Computed values

r2SCAN meta-GGA gives HfSi$_3$C$_4$ in R3m, rhombohedral a formation energy per atom of -0.2 eV per atom.